DFT results

We ran HSE06 on Ta4WRu (P4/mmm, No. 123) and found that its density of electronic states g(E) within roughly 0.2 eV on either side of the Fermi level is 0.386 states/eV per atom.

When RhCu3Al4 (P4/mmm, No. 123) is calculated with GGA-PBEsol, the lowest ω_opt(Γ) (< 0 if imaginary) is 93.52 cm⁻¹.

We ran r²SCAN on ordered PdIn0.75Ga0.25Sn (P-43m, No. 215) and found that its cell volume per atom is 22 A^3/atom.

We ran r²SCAN on Cr3Si (Pm-3n) (-3.6% biaxial strain in the (001) plane, other dimensions held) and found that its lowest ω_opt(Γ) (< 0 if imaginary) is 239.6 cm⁻¹.